DFT results

According to B3LYP-D4/C-PCM, the fifth transition state in the aqueous cleavage of the Si-N bond of Si(NH2)3-NHSiH3 (a cluster model of silicon nitride) by H3PO4 (3 further explicit waters, etchant at 1 mol/L, associative path; at this point: Si-N breaks) has a Si-N bond distance (bond to the leaving group) of 2.838 Å and an imag. freq. (abs. value) of 95 cm^-1.

According to B3LYP-D4/C-PCM, the intermediate in the aqueous cleavage of the Si-N bond of Si(OSi(OH)3)(OH)2-NHSiH3 (a cluster model of nitride with silica on it) by HF with H3O⁺ (3 further explicit waters, etchant at 1 mol/L, its parts already together, associative path; at this point: adduct) has a Si-N bond distance (bond to the leaving group) of 1.965 Å, an interatomic distance between Si and F in the new bond of 1.719 Å and a ∠(new bond, bond to LG) of 177 degrees.

At the B3LYP-D4/C-PCM level, the fifth transition state in the aqueous cleavage of the Si-N bond of SiF3-N(SiH3)2 (a cluster model of silicon nitride) by water (helped by F⁻) (3 further explicit waters, etchant at 1 mol/L, associative path; at this point: H transfer) shows a Si-N bond distance (bond to the leaving group) of 1.824 Å and an imag. freq. (abs. value) of 566 cm^-1.

According to B3LYP-D4/C-PCM, the third transition state in the aqueous cleavage of the Si-N bond of SiH(NH2)2-NHSiH3 (a cluster model of hydrogen-rich nitride or polysilazane) by water (3 further explicit waters, in pure water, associative path; at this point: H transfer) has a Si-N bond distance (bond to the leaving group) of 2.048 Å and an imag. freq. (abs. value) of 753 cm^-1.

According to B3LYP-D4/C-PCM, the first transition state in the aqueous cleavage of the Si-N bond of Si(NH2)2-NH in the ring Si(NH2)2NH(SiH2NH)2 (a cluster model of silicon nitride) by H3PO4 (3 further explicit waters, etchant at 1 mol/L, associative path; at this point: Si-O forms) has a Si-N bond distance (bond to the leaving group) of 1.708 Å, an imag. freq. (abs. value) of 78 cm^-1, a bond-forming Si–O distance of 2.437 Å and an angle between the forming bond and the leaving-group bond of 88 degrees.

At the B3LYP-D4/C-PCM level, TS2 for cleavage of the Si–N bond of Si(NH2)2(OH)–NHSiH3 (silicon nitride cluster model) by aqueous H2SO4 (3 further explicit waters, etchant at 1 mol/L, its parts already together, associative path; at this point: Si-O forms) shows a Si-N bond distance (bond to the leaving group) of 1.713 Å, an imag. freq. (abs. value) of 76 cm^-1, a bond-forming Si–O distance of 3.149 Å and an angle between the forming bond and the leaving-group bond of 168 degrees.

At the B3LYP-D4/C-PCM level, the first transition state in the aqueous cleavage of the Si-N bond of Si(OH)3-NH2 (a cluster model of silicon nitride) by acid hydrolysis with H3O⁺ (no further explicit waters, etchant at 1 mol/L, associative path; at this point: Si-O forms) shows a Si-N bond distance (bond to the leaving group) of 1.840 Å, an imag. freq. (abs. value) of 131 cm^-1, a bond-forming Si–O distance of 2.631 Å and an angle between the forming bond and the leaving-group bond of 174 degrees.

At the B3LYP-D4/C-PCM level, the first transition state in the aqueous cleavage of the Si-N bond of Si(OH)3-NHSi(OH)3 (a cluster model of silicon nitride) by acid hydrolysis with H3O⁺ (3 further explicit waters, etchant at 1 mol/L, associative path; at this point: Si-O forms) shows a Si-N bond distance (bond to the leaving group) of 1.879 Å, an imag. freq. (abs. value) of 119 cm^-1, a bond-forming Si–O distance of 2.370 Å and an angle between the forming bond and the leaving-group bond of 176 degrees.